Computed values

With r²SCAN, we obtain for CuIn2AsSe2 (I-4m2) a formation energy of -0.5 eV per atom.
Calculations on TiMnOsAl (F-43m) (double counting: fixed, bands: pbesol, kelvin: 600) with PBEsol+DMFT at 600 K with a fixed double counting yield a magnetic ions' share of the states at the poorer edge of the gap by DMFT, taken as 0 if there is no gap or a wide band sets it of 0.00 %.
Calculations on hexagonal W2MoN5 (P63/mmc, no. 194) with r²SCAN yield a volume of 13 Å³ per atom.
With r²SCAN, we obtain for a (10-11)-oriented trigonal La2MoO6 surface (P-3m1, no. 164) an ionization potential of 6.5 eV.
With r²SCAN, we obtain for orthorhombic SrZrSi (Cmcm, no. 63) a largest atomic moment of 0.25 μB, a magnetisation of 0.00 T, a size of the spin polarisation at Fermi level of 0.00 % and a lead of parallel spins over the best other order of -29 meV per magnetic atom.
Calculations on a (001)-oriented tetragonal Zr3GeO8 surface (I-42m, no. 121) with r²SCAN yield a surface energy of 1.3 J/m².
Calculations on Ca3MgSe4 (Pm-3m) with r2SCANh yield a volume of 25 Å³ per atom.
Calculations on orthorhombic Ni3RuSb3 (Cmcm, no. 63) with r2SCAN+rVV10 yield a formation energy of -0.1 eV per atom.
In experiments on CaSiF6 (tetragonal), the formation enthalpy is -2824 kJ/mol (298.15 K). Calculations on rhombohedral CaSiF6 (R-3, no. 148) with r²SCAN yield a formation energy of -3.8 eV per atom.
With r2SCAN+rVV10, we obtain for monoclinic Zn2TiTe4 (Pm, no. 6) a density of 5.76 g/cm³, an energy above competing phases of 44 meV/atom, a cohesive energy of 3.23 eV/atom and a states at Fermi level of 0.17 per eV per atom.
Calculations on cubic Cu3CdTc4O12 (Im-3, no. 204) with r2SCAN+U (remark: the magnetic order is undecided) yield a net magnetic moment of 0.0 μB per atom.
With r2SCAN+DMFT at 600 K with a fixed double counting, paramagnetic, we obtain for cubic Mn2TiGe (Fm-3m, no. 225) (double counting: fixed, bands: r2scan, kelvin: 600) a paramagnet's gap by DMFT of 0.0 eV, a paramagnet's largest lasting local moment along one axis by DMFT of 1.07 μB and a largest instantaneous local moment along one axis by DMFT of 2.22 μB.